Simulation summary

With PW91, we obtain for gallium replacing zinc (GaZn) in ZnHgSeTe (R3m) (1 out of 7) (remark: doubtful: the moment doesn't fit the electron count, so bands are partly filled on this k-mesh) a total magnetic moment per cell of 0.772 μB and a largest local magnetic moment (spin contribution) of 0.177 μB.
With GGA-PBE, we obtain for half-Heusler BiCoZr a calculated largest gap near E_F of 0.995 eV and a calculated electronic gap between occupied and empty levels of 0.995 eV.
With GGA-PBE, we obtain for a (101̄0)-oriented AlNi surface (R3̄m) (t_film = 5.5 Å) a density of states within about 0.2 eV of the Fermi energy of 0.738 states/eV per atom.
With GGA-PBE, we obtain for NbTaLi₂O₆ (R3) (remark: doubtful: it includes the strain energy of another functional's geometry) an excess enthalpy over a mechanical mixture of R3c LiNbO₃ and R3c LiTaO₃ of 2.070 meV atom⁻¹.
With GGA-PBE, we obtain for the (010) surface of Ga3As2Sb (Imm2) (18.6 Å film) an electron affinity (EA) of 3.97 eV.
With GGA-PBE, we obtain for a neutral Sb interstitial in In3GaSb4 (P-43m) (32-atom cell) a calculated electronic gap between occupied and empty levels of 0.000 eV.
Calculations on a neutral aluminum vacancy (VAl) (next to 3 Al and 8 Cu) in CuAl (P1̄) (periodic cell with 30 atoms) with GGA-PBEsol yield a density of states within about 0.4 eV of the Fermi energy of 0.242 states/eV per atom.
With EAM (force field), we obtain for NiCoFe₂ (Pmmm) a lowest zone-centre optic mode frequency (negative when imaginary) of 84.19 cm^-1.
With DFT-LDA, we obtain for the (010) surface of SnSiO4 (Cmmm) (13.0 Å film) a calculated band gap of 1.21 eV.
Calculations on a (112̄0)-oriented GaCuS₂ surface (P3m1) (t_film = 3.7 Å) with GGA-PBEsol yield a surface formation energy of 0.30 J/m^2.
Calculations on Zn3S2Se (P3m1) with GGA-PBEsol yield a calculated largest gap near E_F of 1.496 eV and a calculated electronic gap between occupied and empty levels of 1.496 eV.
Calculations on a (112̄0)-oriented In₂NAs surface (R3m) (t_film = 7.7 Å) with r²SCAN yield a calculated band gap of 0.46 eV.
With PW91, we obtain for a (100)-oriented Zn₆SeTe₅ surface (C2) (t_film = 6.4 Å) (remark: doubtful: it includes the strain energy of another functional's geometry) a surface formation energy of 0.33 J/m^2.
With GGA-PBE, we obtain for the (11-20) surface of Sn2SiGe3 (P3m1) (6.4 Å film, hydrogen-capped) a valence band maximum below the vacuum level of 4.70 eV.
Calculations on YInSc2AlGaN6 (C2) with GGA-PBE yield a cell volume per atom of 11.6 Å³/atom.
Calculations on an isolated sheet of ordered InSe₀.₅S₀.₅ (Cm) (2L) with PBE+D3(BJ) (remark: doubtful) yield a valence band maximum below the vacuum level of 5.91 eV.
Calculations on an isolated sheet of β-GaSe (3L) with HSE yield an electron affinity (EA) of 3.71 eV. In the lab, GaSe (phase not stated) shows an electron affinity of 3.35 eV.
Calculations on a neutral hafnium vacancy (VHf) in SmSI-type HfNCl (24-atom cell, μ_i = μ_i(pure element)) with SevenNet-l3i5 (machine-learned potential) (remark: doubtful: it includes the strain energy of another functional's geometry) yield a defect formation energy of 10.74 eV.
Calculations on the (001) surface of ZrTiO4 (P2/c) (7.7 Å film) with vdW-DF-C09 (remark: doubtful: it includes the strain energy of another functional's geometry) yield a surface formation energy of 1.35 J/m^2.
With r²SCAN, we obtain for a (112̄0)-oriented VTl₂CS surface (P6̄m2) (t_film = 5.2 Å) a valence band maximum below the vacuum level of 3.51 eV.
With vdW-DF-cx, we obtain for cadmium replacing gallium (CdGa) (next to 1 In and 3 Se) in Ga₂In₂Se₃Te (P3m1) (1 out of 8) (remark: doubtful: it includes the strain energy of another functional's geometry) a substitution energy of 0.43 eV.
Calculations on PbHfGeSiO₈ (P1̄) with SevenNet-0 (machine-learned potential) yield a shear sound speed (polycrystalline) of 3.430 km s⁻¹ and a Debye temperature from elastic constants of 511.0 K.
Calculations on a neutral aluminum vacancy (VAl) (3-fold site) in Al₃ScC₃ (P6₃/mmc) (periodic cell with 42 atoms) with r²SCAN (remark: doubtful: the moment doesn't fit the electron count, so bands are partly filled on this k-mesh) yield a total magnetic moment per cell of 2.244 μB and a largest local magnetic moment (spin contribution) of 0.340 μB.
With r2SCAN+D3(BJ)-ATM, we obtain for H substituting for O (4-fold site) in HfTiZr2O8 (Fmm2) (1 in 16) (remark: doubtful: differences from other cells or methods may come from unequal k-meshes, smearings or other settings) a largest local magnetic moment (spin contribution) of 0.625 μB.